Calculated properties

Calculations on IrPtTe3 (R-3m) with r2SCAN+rVV10 yield a net magnetization of 0.00 Bohr magnetons per atom.